Within DFT (r2SCAN), substitutional Cu on Ni sites at the NiAl(110)/O-terminated α-quartz SiO2(0001) coincidence interface (area per solute 1.74 nm², supercell with 15:8 surface cells, rotation angle 30°, in-plane strains in SiO2 of 2.9% and 0.8%) (remark: not checked against measurements; an idealized interface, with no sites tried inside the SiO2; the partner has distorted) is found to have a segregation energy from a substitutional site in bulk NiAl (negative if bound) (most stable site) of -1.00 eV.
The etch step (*Ge)(*Si)SiCl2 + Cl(g) → (*Si)SiCl3 + *Ge• (Cl• breaking the Si-Ge back bond, from the Si side; once the site has reacted with 1 Cl2; Ge in place of one of the site's Si neighbours) on (2×1) Si(100) with Cl on every dimer atom, one each (1.18 nm² surface cell) was studied in rev-vdW-DF2//r2SCAN+rVV10 (remark: r2SCAN+rVV10 missed its lab check on barriers; includes the strain of a crowded layer; semilocal DFT tends to lower or remove radicals' barriers), where its activation barrier (from the adsorbed state) equals 0.04 eV and its reverse barrier equals 1.97 eV.
benzotriazole adsorbed on bare α-MoO3(010) (adsorbed without dissociation, 0.77/nm²) was studied in rev-vdW-DF2//r2SCAN+rVV10 (remark: the gap nearly closes, so it's sensitive to the cell and method), where its adsorption energy (negative if bound) equals -0.38 eV.
An O atom (bonded to 3 In and 1 Ga; 2.95 Å from the defect) at an O vacancy (charge 0; the missing O was bonded to 1 In, 1 Ga and 1 Zn; nearest metals Zn at 1.3 Å, Ga at 2.0 Å, In at 2.4 Å, Ga at 3.2 Å and Ga at 3.5 Å) in amorphous InGaZnO4 quenched at 270 K/ps was studied in DFT (r2SCAN) (remark: not checked against measurements; a learned potential made the glass; with the core hole its sign may differ), where its initial-state O 1s binding-energy shift (relative to its element's mean in the defect-free film) equals 0.26 eV and its initial-state O 1s binding-energy shift (relative to the same atom without the defect) equals 0.05 eV.
gaseous Sn(SH)3 (name: tris(sulfanyl)tin) was studied in ωB97X-D3(BJ), where its Sn-S distance (center to ligand) equals 2.397 Å and its S-Sn-S angle equals 106 degrees.
Within LAK on r2SCAN geometries, an O atom (bonded to 1 Ga and 3 Zn at 1.83 to 2.07 Å) in amorphous gallium-zinc oxide (1:2 Ga:Zn) (non-defective cell, melt-quench realization 1) (remark: such values missed their lab check; a learned potential made the glass) is found to have a quadrupole coupling C_Q of ¹⁷O of 1.37 MHz.
Within HSE06-D3(BJ)//r2SCAN+rVV10, H2 adsorbed on a full inhibitor layer of HCOOH (bound by HCOOH + OH* → CHO2* + H2O; 4.1 per nm²) on a-SiO2 with an OH site density of 4.1 sites/nm² (1.45 nm² supercell) (remark: r2SCAN+rVV10 missed its lab check on layers' densities and losses; one patch of a glass that a learned potential made; the slab has a lower form) is found to have a molecular adsorption energy (negative if bound) of -0.11 eV.
Within r2SCAN+rVV10, single Bi atom on freestanding single-vacancy (SV) graphene, one C atom removed (saddle-point geometry for through-sheet diffusion) is found to have a distance from the sheet's mid-plane of 0.30 Å, a Bader charge of Bi of 1.22 e, a shortest Bi-C distance of 1.96 Å and a deformation energy of the sheet of 4.80 eV.
HNMe2 adsorbed on bare cubic TaN(100), distorted (adsorbed without dissociation, 0.65/nm²) was studied in r2SCAN+rVV10 (remark: the thin slab distorts; the surface is metastable, as it has a lower form), where its shortest bond from adsorbate N to surface Ta equals 2.34 Å, its largest change in C-N bond length on adsorption equals 0.023 Å and its largest change in N-H bond length on adsorption equals 0.010 Å.
Within DFT (r2SCAN), interstitial H in amorphous Ga-Zn oxide (Ga:Zn = 5:1) (174-atom sample no. 2, Fermi level at the conduction band minimum, against ½H2) (remark: a learned potential made the glass; not checked against measurements; includes a lasting rearrangement of the glass) is found to have a formation energy at the most stable site (charge -1, as a hydroxyl beside two trapped electrons) of 0.13 eV.
Within r2SCAN+rVV10 on rescaled rev-vdW-DF2 geometries, In_W in W(100) (site depth 1.5 Å) (remark: the same calculation in rev-vdW-DF2 missed its lab check on pure metals) is found to have a substitution energy (In taken from gaseous InH3 minus 3/2 H2, W returned to solid W) of -0.71 eV and a segregation energy (from the like site 4.6 Å deep, negative if this site is favored) of -0.85 eV.
Within DFT (PBEsol), a pseudomorphic Pt film on Ir(100) (remark: the same calculation in r2SCAN+rVV10 missed its lab check on wetting) is found to have an energy per atom to add monolayer 1 from the unstrained bulk metal (negative if it wets) of -0.53 eV, an energy per atom to add monolayer 2 from the unstrained bulk metal of 0.04 eV, an energy per atom to add monolayer 3 from the unstrained bulk metal of 0.07 eV, a change in surface energy from the first monolayer, against the bulk metal of -1.15 J/m² and an energy per atom to bury the first monolayer under the substrate's top layer of 0.82 eV.
Within binary-encounter-Bethe (BEB) theory on Hartree-Fock orbitals with an ωB97M-V threshold, gaseous CBr2I2 (name: dibromodiiodomethane) (remark: not checked against measurements) is found to have an electron-impact ionization rate coefficient (Maxwellian electrons, kT = 2 eV) of 8.1e-16 m³/s, an electron-impact ionization rate coefficient (Maxwellian electrons, kT = 3 eV) of 6.1e-15 m³/s, an electron-impact ionization rate coefficient (Maxwellian electrons, kT = 5 eV) of 3.6e-14 m³/s and an electron-impact ionization rate coefficient (Maxwellian electrons, kT = 10 eV) of 1.6e-13 m³/s.
Within ωB97X-D3(BJ), gaseous RuH3 (name: ruthenium trihydride) is found to have a Hirshfeld charge on the Ru atom of 0.30 e, a Hirshfeld charge on each H atom of -0.10 e, a Hirshfeld spin population on the Ru atom of 1.01 and a Hirshfeld spin population on each H atom of 0.00.
An O atom (bonded to 2 In and 1 Ga; 3.06 Å from the defect) at an O vacancy holding one H (charge +1; as H on metal; the missing O was bonded to 2 In and 1 Ga; nearest metals In at 1.9 Å, In at 2.1 Å, Ga at 2.6 Å, Ga at 3.1 Å and Ga at 3.3 Å) in amorphous In-Ga oxide (In:Ga = 2:1) was studied in HSE06 on r2SCAN geometries (remark: such values missed their lab check; a learned potential made the glass), where its quadrupole coupling C_Q of ¹⁷O equals 6.42 MHz.
the reaction CH2CHC(O)CHCC* → CHCHC(O)CHCC* + H* on Rh(211) was studied in harmonic transition-state theory on rev-vdW-DF2 (remark: this method missed its lab check on barriers), where its log10 of the forward rate constant in s⁻¹ (200 °C) equals 8.9, its log10 of the forward rate constant in s⁻¹ (300 °C) equals 9.6, its log10 of the forward rate constant in s⁻¹ (400 °C) equals 10.2 and its log10 of the backward rate constant in s⁻¹ (300 °C, per site at unit coverages) equals 9.4.
The reaction O-H* + Hf(NO3)4 → O-Hf(NO3)3* + HNO3 on a-TiO2 with an OH site density of 4.1 sites/nm² (1.46 nm² supercell) was studied in r2SCAN+rVV10 (remark: this method missed its lab check on barriers; one patch of a glass that a learned potential made), where its activation barrier (from the adsorbed state) equals 0.81 eV and its transition-state energy (relative to the separated reactants) equals -1.02 eV.
the gas-phase dissociation GaCl(NEt2) → GaCl + NEt2 was studied in B2GP-PLYP-D3(BJ)//ωB97X-D3(BJ) (remark: not checked against measurements), where its bond dissociation energy at 0 K equals 0.92 eV.
Within HSE06 on r2SCAN geometries, an O atom (bonded to 3 In at 2.08 to 2.18 Å) in In2O3 with an amorphous structure (non-defective cell, melt-quench realization 2) (remark: such values missed their lab check; a learned potential made the glass) is found to have a quadrupole coupling C_Q of ¹⁷O of 3.11 MHz.
Within PBE0-D3(BJ)//ωB97X-D3(BJ), the gas-phase dissociative ionization e⁻ + Nb(NtBu)(NEt2) → Nb(NEt2)⁺ (rearranged) + NtBu + 2 e⁻ (remark: not checked against measurements; a ground state's spin is unsure) is found to have a thermochemical threshold energy at 0 K of 10.60 eV.
Ni on C's site in Mo2C in Pbcn was studied in DFT (r2SCAN), where its Bader charge of Ni equals -0.98 e, its magnetic moment of Ni equals 0.0 μB, its relaxation volume equals 9.5 Å³ and its shortest Ni-Mo distance equals 2.27 Å.
Within r2SCAN+rVV10, Ta-doped Janus 2H-WSSe monolayer, Ta on the W sublattice, free-standing (remark: such values missed their lab check) is found to have a transition level above valence band (0/-1) of 0.51 eV, a transition level below conduction band (0/-1) of 1.34 eV and a transition level relative to the vacuum level (0/-1) of -5.15 eV.
A vacant sulfur site neighboring a chlorine-for-sulfur substitution (VS–ClS) in 2H-WS2 (2H polytype, at the measured lattice, charge -1, atom: S with 3 W at 2.40 to 2.46 Å and 1 Cl at 3.10 Å, 3.1 Å from the defect) was studied in DFT (r2SCAN), where its Bader charge of S (ground state) equals -0.71 e and its change in the Bader charge of S (from the perfect crystal) equals -0.03 e.
an interstitial H atom near the interface of a GeO2 layer on Ge(001) (distance to interface 1 = 0.8 Å, in a-GeO2, CN(O) = 1 at q = +1, CN(O) = 1 at q = -1) was studied in hybrid DFT (HSE06) (remark: one site in one model; the H stays a proton, with its electrons on the stack's own atoms), where its net spin moment (charge state 0) equals 1 μB, its length of the H atom's shortest bond, to O (charge state 0) equals 0.968 Å, its intrinsic atomic orbital (IAO) charge of the H atom (charge state 0) equals 0.38 e and its largest Hirshfeld spin of one atom, on Ge (charge state 0) equals 0.42 μB.